Pb_In in orthorhombic InAsO4 in Cmcm (1 out of 8) was studied in r2SCAN+rVV10, where its net spin moment of the cell equals 0.936 μB and its largest spin moment on one atom equals 0.194 μB.
monoclinic Pb2Li2S3 in C2/m was studied in DD-r2SCANH+SOC, where its calculated band gap equals 1.46 eV.
The (100) surface plane of orthorhombic CaHOF in Pmn2_1 (5.3 Å thick film) was studied in GGA-PBEsol, where its surface energy equals 0.86 J/m2.
Within r2SCAN meta-GGA, the (101) surface plane of tetragonal NiPd5 in P4/mmm (5.3 Å thick film) is found to have a density of states within about 0.2 eV of the Fermi level of 1.149 states/eV per atom, a spin polarisation near the Fermi level of -65.59 % and a largest spin moment on one atom of 1.141 μB.
Within mBJ, W_Ca in cotunnite-type CaF2 (1 out of 8) is found to have a net spin moment of the cell of 4 μB and a largest spin moment on one atom of 3.616 μB.
Within GGA-PBEsol, a neutral Ni vacancy (site 3 of 3) in TaNi7 in P-6m2 (24-atom cell) is found to have a density of states within about 0.4 eV of the Fermi level of 1.394 states/eV per atom.
cubic IrNb3 in Pm-3n was studied in GGA-PBEsol, where its density of states within about 0.4 eV of the Fermi level equals 0.765 states/eV per atom.
Within r2SCAN meta-GGA, Ag_Mg in rhombohedral MgGaScO4 in R3m (1 out of 4) is found to have a lattice constant a of 3.333 Å, a lattice constant c of 25.21 Å, a mean distance from the doped site to its 4 nearest neighbours of 2.176 Å and a change in volume per atom of 2.367 %.
The (010) surface plane of monoclinic In4PAs3 in Cm (4.3 Å thick film) was studied in r2SCAN meta-GGA, where its electron affinity equals 3.48 eV.
Within rev-vdW-DF2, rhombohedral Zn2Cd3SeTe4 in R3m (remark: doubtful: it includes the strain energy of another functional's geometry) is found to have a formation energy of -0.42 eV/atom.
LaAuO3 in P21/m was studied in r2SCAN meta-GGA, where its formation energy equals -2.07 eV/atom.
Cd_Bi (site 1 of 3) in monoclinic InBi3Se6 in P2_1/m (x_Cd = 16.7%) was studied in r2SCAN+D4 (remark: doubtful), where its net spin moment of the cell equals 0.397 μB and its largest spin moment on one atom equals 0.091 μB.
Neutral F_i in trigonal HgNaRbF6 in P312 (27-atom cell, chemical potentials of the pure elements) was studied in r2SCAN+D4, where its formation energy equals -0.27 eV.
A neutral S vacancy (site 4 of 6) in HfSn4S6Se4 in P3m1 (45-atom cell, from the pure elements) was studied in optB88-vdW (remark: doubtful: it includes the strain energy of another functional's geometry), where its formation energy equals 1.29 eV.
Within r2SCAN+rVV10, Sn_Bi in rhombohedral Bi2SrO4 in R-3m (1 out of 8) is found to have a substitution energy of -0.18 eV.
Y5Au2Sb in I4/mcm was studied in GGA-PBEsol, where its density of states within about 0.4 eV of the Fermi level equals 0.903 states/eV per atom.
Within HSE12s, the (11-20) surface of Li2NbVSe4 in P-6m2 (8.6 Å film) (remark: doubtful) is found to have a net magnetic moment of 0.05 μB/atom.
The (100) surface plane of tetragonal Sn4CoMn in I422 (12.9 Å thick film) was studied in r2SCAN meta-GGA, where its density of states within about 0.2 eV of the Fermi level equals 0.538 states/eV per atom, its spin polarisation near the Fermi level equals -25.57 % and its largest spin moment on one atom equals 4.029 μB.
The (100) surface plane of monoclinic RhFe5 in C2/m (12.9 Å thick film) was studied in HSE06 hybrid DFT, where its density of states within about 0.2 eV of the Fermi level equals 0.366 states/eV per atom, its spin polarisation near the Fermi level equals -40.35 % and its largest spin moment on one atom equals 3.391 μB.
The (110) surface of HfWO4 in I41md (9.6 Å film) was studied in GGA-PBEsol, where its ionization energy equals 4.40 eV.
O_N (next to 2 Ge and 2 Si) in orthorhombic SnGe2Si3N8 in Imm2 (1 out of 16) was studied in GGA-PBEsol, where its substitution energy equals -0.76 eV.
Neutral V_N (next to 6 In) in rhombohedral GaIn2Sc2N5 in R-3m (30-atom cell, chemical potentials of the pure elements) was studied in vdW-DF3-opt1 (remark: doubtful: it includes the strain energy of another functional's geometry), where its formation energy equals 2.01 eV.
Within HSE06 hybrid DFT, the (11-20) surface plane of hexagonal ZnCsAs in P-6m2 (4.2 Å thick film) is found to have a calculated smallest direct gap of 1.777 eV.
A (100) surface slab of NbNaK2Se4 (around 12 Å in thickness, indices relative to the ordered structure's axes, outermost Se exchanged for Te) was studied in TM, where its calculated smallest direct gap equals 1.434 eV.